Simulation summary

r2SCAN meta-GGA run on BiSCl [Pnma] finished: magnetic moment per atom = 0.00 Bohr magnetons per atom
r2SCAN+U run on Cd2MnO3 (cadmium manganese oxide) [P31m] finished: magnetic moment per atom = 0.00 Bohr magnetons per atom
r2SCAN meta-GGA run on AgBiO2 (silver bismuth oxide) [C2/c] finished: magnetic moment per atom = 0.00 Bohr magnetons per atom
r2SCAN+U run on RbCrO2 (rubidium chromium oxide) [I-42d] finished: magnetic moment per atom = 0.75 Bohr magnetons per atom
r2SCAN meta-GGA run on CsPaS3 (cesium protactinium sulfide) [P63/mmc] finished: magnetic moment per atom = 0.00 Bohr magnetons per atom
r2SCAN+rVV10 run on Cs3PS4 [I-43m] finished: magnetic moment per atom = 0.00 Bohr magnetons per atom
r2SCAN+U run on Ra3CoO5 [I4/mcm] finished: magnetic moment per atom = 0.00 Bohr magnetons per atom
HSE06 hybrid DFT run on Li4Pb2O3Cl2 [C2/m] finished: magnetic moment per atom = 0.00 Bohr magnetons per atom
r2SCAN meta-GGA run on Cs2NiF5 [P4/mmm] finished: magnetic moment per atom = 0.00 Bohr magnetons per atom
r2SCAN+U run on MnFeNbO6 [Pna21] finished: magnetic moment per atom = 0.22 Bohr magnetons per atom
HSE06 hybrid DFT run on AgLuTe2 (silver lutetium telluride) [P3m1] finished: magnetic moment per atom = 0.00 Bohr magnetons per atom
r2SCAN meta-GGA run on Ba-Hg-Bi compound BaHgBi [P63/mmc] finished: magnetic moment per atom = 0.00 Bohr magnetons per atom
r2SCAN+rVV10 run on Ba4(Se2)(SeH)2F4 [I4/mmm] finished: magnetic moment per atom = 0.00 Bohr magnetons per atom
r2SCAN+U run on Fe5O7 (iron oxide) [Cm] (remark: the magnetic order is undecided) finished: magnetic moment per atom = 0.33 Bohr magnetons per atom
r2SCAN meta-GGA run on AlTaO4 [Pnc2] finished: magnetic moment per atom = 0.00 Bohr magnetons per atom
r2SCAN meta-GGA run on BaTa2O6 (barium metatantalate) [P63/mcm] finished: magnetic moment per atom = 0.00 Bohr magnetons per atom
r2SCAN meta-GGA run on LiLuO2 (lithium lutetium oxide) [P21/c] finished: magnetic moment per atom = 0.00 Bohr magnetons per atom
DFT (PBE) run on K2HfCl6 (potassium hexachlorohafnate(IV)) [P4/mnc] finished: magnetic moment per atom = 0.00 Bohr magnetons per atom
r2SCAN+rVV10 run on K2BeCl4 [Fd-3m] finished: magnetic moment per atom = 0.00 Bohr magnetons per atom
r2SCAN meta-GGA run on BaNi2GeP [P4/nmm] finished: magnetic moment per atom = 0.00 Bohr magnetons per atom
r2SCAN+U run on La4Co2O9 (lanthanum cobalt oxide) [C2] finished: magnetic moment per atom = 0.00 Bohr magnetons per atom
r2SCAN meta-GGA run on SrPa2O6 [P63/mmc] finished: magnetic moment per atom = 0.00 Bohr magnetons per atom
r2SCAN meta-GGA run on K2LiNbF6 (potassium lithium niobium fluoride) [I4/mmm] finished: magnetic moment per atom = 0.00 Bohr magnetons per atom
HSEsol run on BaGe2S5 [P31m] finished: magnetic moment per atom = 0.00 Bohr magnetons per atom